{"formula": "brookite TiO2", "sg": "Pbca", "case": "+3.6% shear strain between [001] and [100]", "xc": "RS-DDH", "calculated Eg^dir [eV]": 3.691, "expt.": "unstrained TiO2 (brookite, Pbca): band gap 3.2 eV"}
{"formula": "cubic K₂HfPoO₆", "sg": "Fm3̄m", "xc": "hybrid DFT (HSE06)", "calculated Eg^dir [eV]": 2.394}